Computed values

We ran DFT-r2SCAN on an unsupported 1.3-nm-thick nanosheet with (110) faces, made of cubic scandium trialuminide (space group Pm-3m) (conduction along [001] at 300 K, decomposed by atomic-sphere projection, ordered array of 4.2 fluorine adatoms per nm² on the upper face of 9 atomic layers ending in aluminum on both sides) and found that its ballistic conductance projected onto the F adsorbate, normalized to the total is 1.2 %, its ballistic conductance projected onto layer 1 from the top (Al), normalised to the total is 5.3 %, its G_layer/G_total (ballistic, layer 2 from the top, Al/Sc) is 19.7 %, its ballistic conductance projected onto layer 3 from the top (Al), normalised to the total is 3.8 %, its G_layer/G_total (ballistic, layer 4 from the top, Al/Sc) is 13.4 % and its ballistic conductance projected onto layer 5 from the top (Al), normalised to the total is 4.9 %. When a free-standing 0.87 nm diameter [100] nanowire of Ru2Si (space group Pnma) (24 atoms per repeat, as Ru16Si8, 300 K, current along the wire, by projection on atomic spheres) is calculated with DFT-r2SCAN (remark: partly reconstructed from the ideal cut), the ballistic conductance projected onto the under-coordinated atoms, normalised to the total is 70.0 %. When a free-standing 0.81 nm diameter [110] nanowire of Mo3Al (space group Pm-3n) (24 atoms per repeat, as Al6Mo18, 300 K, current along the wire, by projection on atomic spheres) is calculated with DFT-r2SCAN (remark: magnetic here, unlike the bulk, perhaps spuriously; functionals differ widely on its moments; its moments gain little, and may vanish with more k-points; very sensitive to the Fermi level), the ballistic conductance projected onto the under-coordinated atoms, normalised to the total is 90.0 %. When a free-standing 2.98 nm thick (001) film of TiSi2 (space group Fddd) (with a the shortest axis and c the longest, 14 atomic layers, with 5.1 F atoms/nm² adsorbed in an ordered layer on the top face, 300 K, current along [1-10], by projection on atomic spheres) is calculated with DFT-r2SCAN, the ballistic conductance projected onto the F adsorbate, normalized to the total is 0.4 %, the G_layer/G_total (ballistic, layer 1 from the top, Ti/Si) is 5.7 %, the G_layer/G_total (ballistic, layer 2 from the top, Ti/Si) is 6.7 %, the G_layer/G_total (ballistic, layer 3 from the top, Ti/Si) is 6.3 %, the G_layer/G_total (ballistic, layer 4 from the top, Ti/Si) is 6.9 % and the G_layer/G_total (ballistic, layer 5 from the top, Ti/Si) is 7.6 %. When a free-standing 2.92 nm thick (110) film of PtAl2 (space group Fm-3m) (14 atomic layers, 300 K, current along [1-10], by projection on atomic spheres) is calculated with DFT-r2SCAN, the G_layer/G_total (ballistic, layer 1 from the top, Al/Pt) is 7.1 %, the G_layer/G_total (ballistic, layer 2 from the top, Al/Pt) is 6.9 %, the G_layer/G_total (ballistic, layer 3 from the top, Al/Pt) is 6.8 %, the G_layer/G_total (ballistic, layer 4 from the top, Al/Pt) is 7.1 %, the G_layer/G_total (ballistic, layer 5 from the top, Al/Pt) is 7.4 % and the G_layer/G_total (ballistic, layer 6 from the top, Al/Pt) is 7.3 %. When an unsupported 2.94-nm-thick nanosheet with (11-20) faces, made of hexagonal tantalum nitride (space group P-6m2) (20-layer slab at 300 K, current in the [0001] direction, from site projections within atomic spheres) is calculated with DFT-r2SCAN (remark: magnetic here, unlike the bulk, perhaps spuriously), the G_layer/G_total (ballistic, layer 7 from the top, Ta/N) is 0.8 %, the G_layer/G_total (ballistic, layer 8 from the top, Ta/N) is 0.8 %, the G_layer/G_total (ballistic, layer 9 from the top, Ta/N) is 0.6 % and the G_layer/G_total (ballistic, layer 10 from the top, Ta/N) is 0.6 %. When a free-standing 3.22 nm thick (010) film of ZrSi2 (space group Cmcm) (21 atomic layers, both faces Si-terminated and cut 2.14 Å above the next Zr layer, 300 K, current along [001], by projection on atomic spheres) is calculated with DFT-r2SCAN, the ballistic conductance projected onto layer 1 from the top (Si), normalised to the total is 12.2 %, the ballistic conductance projected onto layer 2 from the top (Zr), normalised to the total is 10.9 %, the ballistic conductance projected onto layer 3 from the top (Si), normalised to the total is 1.7 %, the ballistic conductance projected onto layer 4 from the top (Si), normalised to the total is 1.3 %, the ballistic conductance projected onto layer 5 from the top (Zr), normalised to the total is 5.9 % and the ballistic conductance projected onto layer 6 from the top (Si), normalised to the total is 2.1 %. When a free-standing 0.8 nm diameter [110] nanowire of OsAl (space group Pm-3m) (16 atoms per repeat, as Al8Os8, 300 K, current along the wire, by projection on atomic spheres) is calculated with DFT-r2SCAN (remark: partly reconstructed from the ideal cut; magnetic here, unlike the bulk, perhaps spuriously; functionals differ widely on its moments; its moments gain little, and may vanish with more k-points), the ballistic conductance projected onto the under-coordinated atoms, normalised to the total is 97.0 %. When an unsupported 1.28-nm-thick nanosheet with (0001) faces, made of hexagonal tungsten carbide (space group P-6m2) (conduction along [11-20] at 300 K, decomposed by atomic-sphere projection, ordered array of 6.8 hydrogen adatoms per nm² on the upper face of 9 atomic layers ending in tungsten on both sides) is calculated with DFT-r2SCAN, the ballistic conductance projected onto layer 6 from the top (C), normalised to the total is 0.4 %, the ballistic conductance projected onto layer 7 from the top (W), normalised to the total is 9.5 %, the ballistic conductance projected onto layer 8 from the top (C), normalised to the total is 2.9 % and the ballistic conductance projected onto layer 9 from the top (W), normalised to the total is 26.6 %. We ran DFT-r2SCAN on an unsupported 1.78-nm-thick nanosheet with (10-11) faces, made of hexagonal titanium (space group P6_3/mmc) (16-atomic-layer slab, both surfaces Ti-terminated and cut 0.37 Å above the next layer, T = 300 K, transport along [1-210], projected onto atomic spheres) (remark: magnetic here, unlike the bulk, perhaps spuriously; functionals differ widely on its moments) and found that its layer-resolved ballistic conductance fraction (layer 7 from the top) is 6.8 % and its layer-resolved ballistic conductance fraction (layer 8 from the top) is 6.9 %. When a free-standing [100] nanowire (d = 1.28 nm) of tetragonal titanium aluminide (space group P4/mmm) (hkl of the 4-atom cell, Al16Ti16 repeat unit (32 atoms), 300 K, longitudinal conduction, sphere-projected) is calculated with DFT-r2SCAN (remark: magnetic here, unlike the bulk, perhaps spuriously), the ballistic conductance projected onto the under-coordinated atoms, normalised to the total is 64.0 %. We ran DFT-r2SCAN on an unsupported 1.19-nm-thick nanosheet with (111) faces, made of cubic gold (space group Fm-3m) (5 layers of atoms, upper face decorated with ordered chlorine adatoms (6.8 nm⁻²), J ∥ [10-1], T = 300 K, decomposed by projected weight in spheres around the atoms) (remark: the adsorbed atoms are so close that they probably repel and overlap) and found that its ballistic conductance projected onto the Cl adsorbate, normalized to the total is 9.4 %, its layer-resolved ballistic conductance fraction (layer 1 from the top) is 15.1 %, its layer-resolved ballistic conductance fraction (layer 2 from the top) is 18.6 %, its layer-resolved ballistic conductance fraction (layer 3 from the top) is 18.9 %, its layer-resolved ballistic conductance fraction (layer 4 from the top) is 18.9 % and its layer-resolved ballistic conductance fraction (layer 5 from the top) is 19.1 %. We ran DFT-r2SCAN on a free-standing 1.13 nm thick (11-20) film of MoP (space group P-6m2) (7 atomic layers, with 5.6 O atoms/nm² adsorbed in an ordered layer on the top face, 300 K, current along [0001], by projection on atomic spheres) (remark: magnetic here, unlike the bulk, perhaps spuriously; functionals differ widely on its moments) and found that its G_layer/G_total (ballistic, layer 6 from the top, Mo/P) is 12.6 % and its G_layer/G_total (ballistic, layer 7 from the top, Mo/P) is 18.9 %. When a free-standing 1.24 nm thick (111) film of Cu (space group Fm-3m) (6 atomic layers, with 9 Cl atoms/nm² adsorbed in an ordered layer on the top face, 300 K, current along [10-1], by projection on atomic spheres) is calculated with DFT-r2SCAN (remark: the adsorbed atoms are so close that they probably repel and overlap), the layer-resolved ballistic conductance fraction (layer 6 from the top) is 16.3 %.